Computed values

| Compound | Space group | Method | Average volume per atom [Å³ per atom] |
|---|---|---|---|
| intermetallic VIrAl₂ | #123 | r²SCAN | 13.9 |